Computed values

Formula, System, Functional, Remark, Si 2p BE shift (zero at the mean line inside defect-free Si) [eV], "Si 2p ΔBE (initial-state part, ref. mean BE inside the Si without the defect) [eV]", Final-state contribution to the Si 2p core-level shift relative to the mean line inside defect-free Si [eV]
model 4 of the SiO2/Si(001) interface, Si atom (bonded to 1 F at 1.57 Å and 3 O at 1.62 to 1.64 Å; bonded to the added F; 3.8 Å into the amorphous SiO2 from the interface) at a Si dangling bond (backed by three O) with added F (charge 0; 4.0 Å into the amorphous SiO2 from the interface) in a stack, PBEsol ΔSCF on HSE06 geometries, atoms' shifts narrowly missed their lab check; one small model of the interface; the frozen core made Si's shifts 12% too large in test molecules; includes this model's interface dipole, 3.94, 1.49, 2.45